{"compound": "rhombohedral Bi2Se3", "space_group": "R-3m", "system": "sheet, 1 layer", "method": "DFT (LDA)", "cleaving energy [J/m^2]": 0.33}
{"compound": "Ta6AlSiC4", "space_group": "P-6m2", "system": "neutral Al interstitial, 48-atom cell", "method": "DFT-PBEsol", "largest displacement of a host atom [angstrom]": 0.878}
{"compound": "B27-titanium monoboride", "system": "(001) face, d_slab = 4.6 Å", "method": "DFT-PBE", "average nearest-neighbor distance [angstrom]": 1.970, "film thickness (nucleus to nucleus) [angstrom]": 3.335, "min. internuclear distance [angstrom]": 1.753}
{"compound": "LiFeP", "space_group": "P4/nmm", "system": "point defect V_P^0, 24-atom supercell, referenced to the pure elements", "method": "DFT-PBE", "remark": "doubtful: it includes the strain energy of another functional's geometry", "defect formation energy [eV]": 3.64}